Computed values

Li4NiAl4Si4 (P-43m)
functional: DFT (r2SCAN)
density: 2.49 g/cm³
energy above competing phases: 130 meV/atom
cohesive energy: 3.58 eV/atom
states at Fermi level: 0.17 per eV per atom

pilsenite (Bi4Te3) (R-3m)
functional: DFT (PBEsol)
density: 8.62 g/cm³
energy above competing phases: -11 meV/atom
states at Fermi level: 0.02 per eV per atom
observed: density = 8.45 g/cm³ (pilsenite)

Ac2Zn2Te (R-3m)
functional: r²SCAN+rVV10
density: 7.82 g/cm³
cohesive energy: 3.64 eV/atom

monoclinic GaZnLa (C2/m)
functional: DFT (r2SCAN)
density: 6.74 g/cm³
energy above competing phases: 14 meV/atom
cohesive energy: 3.36 eV/atom
states at Fermi level: 0.33 per eV per atom